{"formula": "delafossite CuCoO₂", "xc": "PBE", "formation energy from the elements [eV atom⁻¹]": -0.9}
{"formula": "LiCoGe₂", "sg": "Cmcm, orthorhombic", "xc": "r2SCAN", "formation energy from the elements [eV atom⁻¹]": -0.1}